reaction Co(acac)2* → Co(acac)* + acac* on Si-terminated CoSi2(111) precovered with 5.4 Cl per nm², 1.49 nm² cell, acac: acetylacetonate by harmonic transition-state theory on rev-vdW-DF2 (remark: this method missed its lab check on clean surfaces' barriers; a lower path may have been missed; DFT didn't follow the whole path; may be too fast, as any rise to the separated fragments isn't counted) -> log10 k_f(200 °C) in s⁻¹ 10.1, log10 k_f(300 °C) in s⁻¹ 10.7, log10 k_f(400 °C) in s⁻¹ 11.2, log10 of the unblocked reaction probability per gas-surface encounter at 300 °C (no blocking by the layer) 0.0
diamond-cubic Ge (space group Fd-3m, cubic), pair made of a substitutional Al atom and Li in an interstitial position, at the measured lattice, charge 0, C3v symmetry, local vibrational mode: the 4th highest of 4, shared by the defect's Al and Li by r²SCAN -> fractional contribution of the defect's lithium atom to the kinetic energy of the mode 0.58, fractional contribution of the defect's aluminum atom to the kinetic energy of the mode 0.14, squared amplitude of the normalized mass-weighted eigenvector on a Ge atom 2.40 Å from the defect Al 0.11, maximum kinetic energy distribution (KED) fraction among the 3 germanium atoms 2.55 Å from the defect's lithium 0.04, mode KE fraction on one Ge at 2.55 Å from defect Li (2nd highest of 3 values) 0.03, squared amplitude of the normalised mass-weighted eigenvector on a Ge atom 2.55 Å from the defect Li, 3rd largest of 3 such values 0.03
reaction Co(Me-amd)2(g) + 21/10 (CH3)3CNH2(g) → Co(s) + 21/10 CH3C(CH2)NH2(g) + 14/5 CHCNH2(g) + 3/5 N2(g) + 9/2 CH4(g), Me-amd: N,N'-dimethylacetamidinate by rev-vdW-DF2 (remark: this method missed its lab check, putting depositions too far uphill) -> ΔE_rxn (electronic) 5.99 eV, free energy of reaction, ΔG_r, at 200 °C and a partial pressure of 1 bar for each gas 0.27 eV, free energy of reaction, ΔG_r, at 300 °C and a partial pressure of 1 bar for each gas -0.79 eV, free energy of reaction, ΔG_r, at 400 °C and a partial pressure of 1 bar for each gas -1.85 eV
non-crystalline TiSi2O6, one CH4 molecule, at one cell's bottleneck, in a ring of 1 Ti, 7 Si and 8 O atoms, centred 1.74 Å from the nearest atom of the undisturbed glass, closest contact H to O 2.19 Å, at the transition state by r²SCAN+rVV10 (remark: a learned potential made the glass) -> q_Bader(molecule) 0.01 e, r_max (longest bond in the molecule) 1.089 Å, displacement of the most displaced atom of the amorphous host 1.15 Å, distortion energy of the glass matrix 0.78 eV
pristine Al(111), ordered monolayer of the carboxylic acid C13H10O2 (R-COOH → RCOO* + ½ H2, R = biphenyl-4-yl) by BEEF-vdW on rev-vdW-DF2 geometries (remark: this kind of calculation missed its lab check) -> SAM packing density with the lowest energy per adsorbate (3.63 vs 4.15 vs 4.84) 4.15 molecules/nm²
V_P near the interface of pseudomorphic In0.5Ga0.5P on GaAs(001), 3.5 Å into the In0.5Ga0.5P from interface 1, at a site bonded to 2 Ga + 2 In by HSE06 (remark: one site in one model; includes a wider rearrangement of the stack; this method missed its lab check) -> defect effective U parameter centered on charge state -1 0.52 eV
hydroxylated anatase TiO2(001), with 4.7 terminal OH per nm², Ti atom (in C7H11NTi; bonded to N and 5 C, and to 2 O of the surface) of the adsorbed product of the step O-H* + O-Ti(C5H5)(NMe2)2* → (O)2Ti(C5H5)(NMe2)* + HNMe2 (earlier: TiCp(NMe2)3 binds at O-H and loses NMe2 as HNMe2), coverage 0.78 per nm² by r²SCAN+rVV10 (remark: the real surface's full reconstruction is left out; the product may have lower forms) -> r(Ti-N) 1.90 Å, shortest Ti–C bond 2.37 Å, longest Ti–C bond length 2.41 Å, Ti–O bond length to the surface 1.85 Å, z − z(top heavy atom of the adsorbate-free surface) 1.3 Å
Zn impurity at the bcc W Σ9 (114)[1-10] symmetric tilt GB, substituting for W, 2.35 solute atoms per nm² by PBEsol + spin-orbit coupling + Landauer transport (remark: the same calculation in r2SCAN missed its lab check on pure metals' clean boundaries; may not be converged) -> solute-induced increase in specific grain boundary resistance -0.11 fΩ m², Sharvin-corrected specific resistance 1.48 fΩ m², average electron reflection coefficient 54.5 %, Landauer–Büttiker conductance per unit area 0.3673 ×10¹⁵ S/m²
VSi2 (space group P6222, hexagonal), P at a vacancy trap on the Si sublattice, P next to 5 V and 9 Si by r²SCAN -> smallest ħω of the three localized P modes in a rigid host lattice 35 meV, P vibrational energy ħω (middle of three modes, frozen host lattice) 36 meV, highest of the three localised-mode energies of phosphorus (frozen host) 40 meV
F_O defect in a-In-Ga-O (In/Ga = 1/5), mean over sites by HISS (remark: a learned potential made the glass; not checked against measurements) -> Fermi level, counted upwards from the conduction band minimum, at which the ion takes two electrons and parts into a neutral O vacancy and a distant ion (charge +1) 0.13 eV
F-bearing amorphous Al2O3, rearranged, one impact of a neutral 50 eV Ar atom, incident along the normal, aimed at a point 0.1 Å from the middle of the widest gap between the top atoms, on a line that passes 0.39 Å from Al 1.4 Å below the top and 1.55 Å from O 0.9 Å below the top, slab at 0 K by r²SCAN molecular dynamics (remark: not checked against measurements; the slab is thin for this impact; one trajectory, not a mean; a learned potential made the glass) -> final translational energy E_f of scattered Ar 1.97 eV, energy ratio E_1/E_0 of the scattered Ar projectile 3.9 %, outgoing angle of the reflected argon atom with respect to the surface normal 7 °, deflection angle of the reflected Ar from its incoming direction 173 °
Ir (space group Fm-3m, cubic), (111) cleavage with F occupying interstitial sites on the fracture plane, 3.91 F per nm² or 1 per 4 primitive cells of the plane, neutral cell, cut between atomic planes 2.22 Å apart by PBEsol on rescaled r²SCAN geometries (remark: not checked against measurements; may be of another magnetic state) -> W_sep(with F) − W_sep(pure) per F atom for rigid cleavage -5.07 eV, maximum traction under rigid separation (estimated at the r2SCAN peak-traction opening) 17.7 GPa, relative change in maximum cleavage stress with respect to the pristine crystal, estimated at the separation where the r²SCAN traction peaks -60.5 %
adsorbate-free hexagonal La2O3(0001), etch step SOCl2(g) → Cl (on 2 La) + SOCl (on 1 La and 1 O), with the surface's La-O formed (SOCl2 breaking its S-Cl bond), 1.20 nm² cell by HSE06-D3(BJ)//r²SCAN+rVV10 (remark: not checked against measurements; a barrierless path may exist; the path starts from an adduct; the saddle covers only a later part of the step; the saddle covers only part of the step) -> back-reaction barrier 1.67 eV
the reactant complex of the gas-phase insertion MoH2(EtCp)2 + SiH2 → MoH(EtCp)2(SiH3), singlet by ωB97M-V//ωB97X-D3(BJ) (remark: not checked against measurements) -> relative enthalpy at 298 K (vs. separated reactants) -105.6 kJ mol⁻¹
GeO2 on Ge(001), model's 3 Ge atoms bonded to three Ge and one H in the Ge in a stack by PBEsol on HSE06 geometries (remark: atoms' shifts narrowly missed their lab check; one small model of the interface) -> mean initial-state Ge 2p binding energy shift relative to the average in the Ge interior -0.19 eV, lower end of the range of initial-state Ge 2p binding energy shifts from the average line inside the Ge -0.28 eV, initial-state Ge 2p binding energy shift (maximum value, zero at the mean line inside the Ge) -0.14 eV
monoclinic Ga2O3, pair made of a substitutional Mg impurity at the Ga site and a substitutional S impurity at the O site, in its lowest form at each charge by HSE06 (remark: the pair may not be bound; not checked against measurements) -> hydrostatic strain-induced shift in formation energy for charge state q = -1 at ΔV/V = -1.5%, with E_F at the valence band maximum 236 meV, hydrostatic strain-induced shift in formation energy for charge state q = -1 at ΔV/V = +1.5%, with E_F at the valence band maximum -231 meV, change in defect formation energy at -2% biaxial strain in the (001) plane for charge state -1, with the Fermi level at the VBM 283 meV, change in defect formation energy at +2% biaxial strain in the (001) plane for charge state -1, with the Fermi level at the VBM -393 meV, ΔE_f (q = -1, E_F = E_VBM) at -1% strain under uniaxial stress along [100] 10 meV, ΔE_f (q = -1, E_F = E_VBM) at +1% strain under uniaxial stress along [100] -12 meV